We ran r2SCAN on MnPd<sub>6</sub>Te (space group P4/mmm) and found that its bulk modulus K is 154 GPa.
We ran r2SCAN on Ra2EuUO6 (space group P21/c) and found that its intraband plasma frequency is 0.17 eV, its r.m.s. Fermi speed is 0.11 ×10⁵ m/s, its ρλ is 206 ×10⁻¹⁶ Ω m², its ħω_p,min is 0.09 eV, its maximum plasma frequency is 0.22 eV and its product of resistivity and electron mean free path along the most favourable axis is 147 ×10⁻¹⁶ Ω m².
When Ag<sub>4</sub>CuGa<sub>7</sub> (space group P-3m1) is calculated with r2SCAN, the bare conduction-electron plasma energy E<sub>p</sub> is 7.47 eV, the smallest eigenvalue of the unscreened plasma frequency tensor is 5.86 eV, the lowest plasmon frequency is 12.15 eV, the plasmonic quality factor −ε<sub>1</sub>/ε<sub>2</sub> at 633 nm is 1.2, the fraction of incident sunlight absorbed by an opaque specimen is 17 % and the luminous transmittance of a 10 nm thick film is 15 %.
We ran r2SCAN on ThCr2Si2-type LaCo2P2 (space group I4/mmm) and found that its magnitude of C<sub>Q</sub>(Co) is 13.7 MHz, its highest zero-field quadrupole resonance frequency of the Co nuclei is 2.94 MHz, its phosphorus electric field gradient (V<sub>zz</sub>) is 1.79 ×10²¹ V/m² and its EFG asymmetry parameter η at the P site is 0.00.
We ran r2SCAN+SOC on C4H10Cu2I2N2 (space group C2/c) and found that its magnitude of the valence-band spin splitting is 0.00 meV, its valence-band spin-splitting coefficient α is 0.00 eV Å, its magnitude of the conduction-band spin splitting is 0.00 meV and its CB spin-splitting coefficient α is 0.00 eV Å.
When Fr<sub>2</sub>GeP<sub>2</sub> (space group Ibam) is calculated with r2SCAN+rVV10, the phosphorus electric field gradient (V<sub>zz</sub>) is -8.63 ×10²¹ V/m² and the EFG asymmetry parameter η at the P site is 0.89.
When Au<sub>2</sub>CsO<sub>2</sub>Rb (space group Amm2) is calculated with HSE06, the calculated band gap E<sub>g</sub> is 2.4 eV.
We ran r2SCAN on BiPSc<sub>2</sub>Y<sub>2</sub> (space group I4mm) and found that its bulk modulus K is 75 GPa.